O2 adsorbed on Ru(0001) with an O precoverage of 5.9 nm⁻², 1.02 nm² of surface per periodic cell / rev-vdW-DF2 / shortest adsorbate-to-substrate O–Ru bond distance: 1.97 Å / length of the O–O bond in the adsorbed state: 1.46 Å
acetylacetone (enol) adsorbed on bare RuO2(110), coverage 0.85 per nm², intact / r²SCAN+rVV10 (remark: the slab's magnetism is unchecked; the slab's magnetism is probably much exaggerated; at best metastable, as a reacted form is lower in r2SCAN+rVV10) / shortest O(adsorbate)-Ru(surface) bond length: 2.08 Å / shortest C(adsorbate)-O(surface) bond length: 1.36 Å / largest C-C bond length change upon adsorption: 0.258 Å / largest C-O bond length change upon adsorption: 0.190 Å / largest O-H bond length change upon adsorption: -0.069 Å
SiMe3(OMe) adsorbed on bare RuAl(110), adsorbed without dissociation, 1.00/nm² / rev-vdW-DF2 (remark: at best metastable, as a reacted form is lower in r2SCAN+rVV10) / shortest O(adsorbate)-Ru(surface) bond length: 2.38 Å